DFT results

| formula | space group | system | method | remark | E_surf [J m⁻²] |
|---|---|---|---|---|---|
| TiFeOs2Al2 | P-3m1 | (11-20) surface | r²SCAN | - | 2.49 |
| YAg3Si2O7 | P63/m | (0001) surface | r²SCAN | perhaps lowered by a distortion | 1.11 |
| (10-11) Ni6Ge2Si surface | P-62m, No. 189 | NSP calculation | r²SCAN | - | 1.81 |
| (11-23) Ta7O13N3 surface | R3m, No. 160 | - | r²SCAN | - | 0.59 |
| (110) BeZnP4 surface | P4_1, No. 76 | - | r²SCAN | - | 0.94 |
| (0001) Ba2Th3CSb3 surface | P6_3/mcm, No. 193 | - | r²SCAN | - | 0.57 |
| ZrGaGe2 | Cmcm | (001) surface | r²SCAN | - | 1.04 |
| (001) LiMgSn2Ta3WO16 surface | P-42_1m, No. 113 | - | r²SCAN | - | 0.31 |
| (112) TaRu4Al3 surface | P4/mmm, No. 123 | - | r²SCAN | - | 2.64 |
| (310) ZnAl2As2Te surface | C222_1, No. 20 | - | r²SCAN | - | 0.60 |
| (10-10) Cu18In9Ga8SbO36 surface | P-3m1, No. 164 | - | r²SCAN | perhaps lowered by a distortion | 0.63 |
| (0001) Li3DyAs2 surface | P-3m1, No. 164 | - | r²SCAN | - | 0.59 |